[HSE06 ΔSCF] SiO2/4H-SiC(1-100) interface, C atom (bonded to 1 O at 1.44 Å and 3 Si at 1.90 to 1.93 Å; 2.5 Å from the defect's centre; 0.1 Å into the 4H-SiC from the interface) at interstitial H (charge +1; 2.1 Å into the 4H-SiC from the interface) in a stack (remark: atoms' shifts narrowly missed their lab check; one small model of the interface): C 1s binding energy shift with respect to the average in the interior of defect-free 4H-SiC = 2.67 eV
[r2SCAN ΔSCF on r2SCAN+rVV10 geometries] F/a-HfO2 at 6.7 F atoms nm⁻², C atom (bonded to 3 H and O) of intact adsorbed MeOH, coverage 0.84 per nm² (remark: not checked against measurements; one small patch, and a learned potential made the glass; the surface is metastable, as it has a lower form; a bond of the surface opens): C 1s core-level shift (CLS) with respect to carbon bonded to 3 H and one O in the free methanol molecule = 0.17 eV, initial-state part of the C 1s shift (relative to C bonded to 3 H and O in gaseous MeOH) = 1.34 eV, final-state (screening) part of the C 1s shift (relative to C bonded to 3 H and O in gaseous MeOH) = -1.17 eV